Calculated properties

compound & symmetry & case & functional & conduction band minimum below the vacuum level [eV] & expt. \\
\hline
LaPdSbO6 & P-31c & (0001) surface, ending in half a plane of La over 3 O, from the bulk band edges & DFT (r2SCAN) & 2.31 & - \\
MgHgCd$_{2}$Se$_{4}$ (110) & I$\bar{4}$2m, tetragonal & Cd$_{2}$Se$_{2}$-terminated, with MgHgSe$_{2}$ beneath, from the bulk band edges & r2SCAN+rVV10 & 4.93 & - \\
CdBeS$_{2}$ (110) & Pmc2$_{1}$, orthorhombic & CdBeS-terminated, with S beneath, from the bulk band edges & hybrid DFT (HSE06) & 3.07 & - \\
SrFe$_{2}$OS$_{2}$ (031) & Pmmn, orthorhombic & terminated by a half layer of O, with 2 S beneath, from the bulk band edges & DFT (r2SCAN) & 4.02 & - \\
PdScF$_{6}$ (10$\bar{1}$) & P$\bar{1}$, triclinic & F-terminated, with 2 F beneath, from the bulk band edges & DFT (r2SCAN) & 7.04 & - \\
Sr$_{2}$Cu$_{2}$ZnO$_{2}$S$_{2}$ (101) & I4/mmm, tetragonal & ZnO-terminated, with S beneath, from the bulk band edges & hybrid DFT (HSE06) & 2.76 & - \\
HgCdTe$_{2}$ (30$\bar{1}$) & Cm, monoclinic & terminated by a half layer of HgCdTe$_{2}$, with HgCdTe$_{2}$ beneath, from the bulk band edges & r2SCAN+rVV10 & 5.05 & - \\
CaPtF$_{6}$ (01$\bar{1}$2) & R$\bar{3}$, rhombohedral & F-terminated, with 2 F beneath, from the bulk band edges & hybrid DFT (HSE06) & 4.72 & - \\
BaNb$_{2}$O$_{6}$ (120) & Pbam, orthorhombic & terminated by a half layer of BaO$_{2}$, with O beneath, from the bulk band edges & DFT (r2SCAN) & 2.90 & - \\
NiPSe3 & C2/m & (130) surface, ending in 2 Se over Se, from the bulk band edges & r2SCAN+rVV10 & 4.62 & - \\
MgBe$_{2}$N$_{2}$ (0001) & P$\bar{3}$m1, trigonal & Be-terminated, with N beneath, from the bulk band edges & hybrid DFT (HSE06) & -0.36 & - \\
open-framework Si (Si24) & - & (010) surface plane, Si-terminated, with Si and Si beneath, from the bulk band edges & DFT (r2SCAN) & 4.25 & Si (cubic, Fd-3m): electron affinity = 4.05 eV \\